DFT results

Within RPBE//r2SCAN+rVV10, the reaction O-SiH3* + MeOH → O-SiH2(OMe)* + H2 (co-reactant's ligand exchange; following O-H* + SiH3(NiPr2) → O-SiH3* + HNiPr2; the grafted Si is bonded to one O of the surface) on α-cristobalite SiO2(101) with 4.9 single silanols per nm² (1.63 nm² cell) (remark: r2SCAN+rVV10 missed its lab check on barriers; a higher saddle may lie on the way) is found to have an activation energy from the adsorbed state of 1.51 eV, a ΔE_TS (vs. separated reactants) of 1.25 eV and a reverse barrier from the adsorbed products of 2.11 eV. Within r2SCAN+rVV10, the reaction NH3 → NH2* + H* (dissociative adsorption) on anatase TiO2(101), bare (1.16 nm² cell) (remark: this method missed its lab check on barriers) is found to have an activation energy from the adsorbed state of 1.27 eV, a ΔE_TS (vs. separated reactants) of -0.02 eV and a reverse activation energy of 0.03 eV. Within rev-vdW-DF2//r2SCAN+rVV10, the ligand transfer O* + SiF4 → O-SiF3* + F*, which hands F to a top Hf atom (originally bonded to 6 O) on clean (-111)-oriented slab of monoclinic HfO2 (1.31 nm² cell) (remark: not checked against measurements; a higher saddle may lie on the way; the saddle covers only a later part of the step) is found to have an activation energy from the adsorbed state of 0.08 eV and a ΔE_TS (relative to the separated reactants) of -1.53 eV. Within HSE06-D3(BJ)//r2SCAN+rVV10, the reaction SiH2Cl2(g) → SiHCl2* + H* (dissociative adsorption) at the two atoms of one dimer (bare Si and bare Si) on clean Si(001)-2×1 (2.36 nm² cell) (remark: r2SCAN+rVV10 missed its lab check on barriers) is found to have an activation energy from the adsorbed state of 0.30 eV and an energetic span of the reaction path (largest rise from any state to a later one) of 0.30 eV. Within RPBE//r2SCAN+rVV10, the etch step (*N)2SiF2 + HF(g) + H2O(g) → (*N)SiF3 + *NH + H2O(g) (HF breaking the Si-N back bond, with H2O as the proton's relay; once the site has reacted with 1 HF) on NH2/NH-terminated β-Si3N4(10-10) (4.5 NH2/nm², 4.5 NH/nm²) (1.32 nm² cell) (remark: r2SCAN+rVV10 missed its lab check on barriers; a lower path may exist) is found to have an activation energy from the adsorbed state of 2.14 eV, a ΔE_TS vs. isolated reactants of 1.48 eV and a reverse barrier from the adsorbed products of 2.42 eV. The reaction C3H7* → H* + C3H6(g) (β-hydride elimination; the group's β H atom goes to a surface Ge atom that is two bonds from its site) at the two atoms of one dimer (Ge-C3H7 and Ge-H) on otherwise clean Ge(001)-2×1 (2.56 nm² cell) was studied in HSE06-D3(BJ)//r2SCAN+rVV10 (remark: not checked against measurements), where its activation energy equals 1.81 eV, its reverse barrier from the adsorbed products equals 0.62 eV and its maximum uphill energy along the full pathway through desorption, from any state to any later one equals 2.03 eV. Within rev-vdW-DF2//r2SCAN+rVV10, the reaction GeH3* → GeH2* + H* (decomposition of an adsorbed fragment; the group's H moves to a surface Si atom that is two bonds from its site) at the two atoms of one dimer (Si-GeH3 and Si-H) on otherwise clean Si(001)-(2×1) with one subsurface Ge atom directly below the reaction site (2.36 nm² cell) (remark: r2SCAN+rVV10 missed its lab check on barriers; a lower path may exist; may be too high, as neighbouring dimers tilt alike at a saddle) is found to have an activation energy of 0.68 eV and a reverse activation energy of 0.25 eV. Within RPBE//r2SCAN+rVV10, the reaction O-H* + Al2Me6 → O-Al2Me5* + CH4 (first ligand exchange) on hydroxylated α-Al2O3(0001), with 15.3 bridging OH per nm² (1.37 nm² cell) (remark: r2SCAN+rVV10 missed its lab check on barriers; a lower path may exist) is found to have an activation energy from the adsorbed state of 1.01 eV, a ΔE_TS (vs. separated reactants) of 1.20 eV, a reverse E_a, largest rise from a local minimum to a saddle along the reverse path of 2.24 eV and a maximum rise in energy from any state to a later one on the full reaction and desorption profile of 1.20 eV. Within HSE06-D3(BJ)//r2SCAN+rVV10, the reaction N2H4(g) + Cl* → N2H3* + HCl(g) (exchange with a surface group; the molecule's H atom bonds to the surface group's Cl atom, and the rest of the molecule stays on the surface) at a surface Ga atom on otherwise clean (10-10)-oriented GaN surface (a neighbouring N bears H, 1.32 nm² cell) (remark: not checked against measurements; a lower path may exist; the products lie above the transition state; the saddle covers only part of the step; the saddle may be that of another motion) is found to have an activation energy from the adsorbed state of 1.74 eV, an energy of the transition state above the separated reactants of -0.55 eV and a maximum uphill energy along the full pathway through desorption, from any state to any later one of 2.83 eV. Within PBE0-D3(BJ) on r2SCAN+rVV10 geometries, the reaction Zr-O + H2S → Zr-SH + H-O of one molecule with one Zr-O bond in ZrO2 with an amorphous structure (at one 2.01 Å bond picked for a low transition state, with the attacked Zr bonded to 6 O, and the leaving O to 3 Zr at angles of 99° and 151° to the bond) (remark: barely checked against measurements; a learned potential made the glass; other bonds change too; probably about 0.2 eV too low, to judge by coupled cluster on molecules; the search is unsure in glasses with a metal; the highest of 2 saddles; includes the molecule's move from another atom, where it may react more easily; next to no barrier is left with zero-point energy; the attacked bond doesn't fully break; a higher saddle may lie on the way) is found to have a transition-state energy above the molecule's lowest state beside the bond of 0.04 eV. The ligand transfer F* + SiCl4 → Cl* + SiFCl3, which hands Cl to a top Al atom (originally bonded to 5 F) on α-AlF3(11-20) (1.39 nm² cell) was studied in ωB97M-V//r2SCAN+rVV10 (remark: r2SCAN+rVV10 missed its lab check on barriers), where its activation energy from the adsorbed state equals 0.33 eV, its ΔE_TS (relative to the separated reactants) equals -0.43 eV and its reverse barrier from the adsorbed products equals 0.42 eV. Within RPBE//r2SCAN+rVV10, the reaction H2 → H* + H* (dissociative adsorption) on W(110), with half a layer of O in threefold hollows (2×1) (1.13 nm² cell) (remark: r2SCAN+rVV10 missed its lab check on barriers; a barrierless path may exist) is found to have an activation energy from the adsorbed state of 0.22 eV, an energy of the transition state above the separated reactants of 0.25 eV, a reverse activation energy of 0.88 eV and an energetic span of the reaction path (largest rise from any state to a later one) of 0.25 eV. Within r2SCAN+rVV10, the ligand transfer O* + SOF2 → O-SOF* + F*, which hands F to a top Mo atom (originally bonded to 6 O) on unmodified α-MoO3(010) surface (1.29 nm² cell) (remark: not checked against measurements; the slab may be too thin) is found to have an activation energy from the adsorbed state of 1.61 eV, a ΔE_TS (relative to the separated reactants) of 1.33 eV, a reverse activation energy of 1.06 eV and an effective barrier, defined as the largest rise from any state to a later state of 1.61 eV. Within rev-vdW-DF2 on r2SCAN+rVV10 geometries, the reaction Si-O + CH3OH → Si-OCH3 + H-O of one molecule with one Si-O bond in amorphous Si40O40N18C10H14 cell representing SiOCN with 11 at.% H (at the bond with the lowest transition state found) (remark: barely checked against measurements; the glass is a bond-switching model; probably about 0.2 eV too low, to judge by coupled cluster on molecules) is found to have a transition-state energy above the molecule's lowest state beside the bond of 0.81 eV. The reaction AlMe3 → AlMe2* + Me* (dissociative adsorption) on monolayer MoS2, with one top S in 16 missing (1.40 nm² cell) was studied in r2SCAN+rVV10 (remark: this method missed its lab check on barriers; a spin crossing wasn't calculated; a structure isn't fully relaxed; its electronic state is in doubt; the path was followed in a higher electronic state), where its activation energy from the adsorbed state equals 1.31 eV, its energy of the transition state above the separated reactants equals 0.67 eV, its reverse activation energy equals 0.17 eV and its energetic span of the reaction path (largest rise from any state to a later one) equals 1.31 eV. The reaction Ga-O + NH3 → Ga-NH2 + H-O of one molecule with one Ga-O bond in amorphous Ga2O3 (at the bond with the lowest transition state found) was studied in r2SCAN on r2SCAN+rVV10 geometries (remark: barely checked against measurements; a learned potential made the glass; probably about 0.2 eV too low, to judge by coupled cluster on molecules; the search is unsure in glasses with a metal; the attacked bond doesn't fully break), where its transition-state energy above the molecule's lowest state beside the bond equals 0.86 eV. Within r2SCAN+rVV10, the reaction H2O(g) + H* → OH* + H2(g) (exchange with a surface group; the molecule's H atom bonds to the surface group's H atom, and the rest of the molecule stays on the surface) at a surface In atom on hydrogen-terminated InN(0001) surface (H on three top atoms in four, 1.30 nm² cell) (remark: not checked against measurements) is found to have an activation energy from the adsorbed state of 0.68 eV, an energy of the transition state above the separated reactants of -0.48 eV and a reverse barrier from the adsorbed products of 0.26 eV.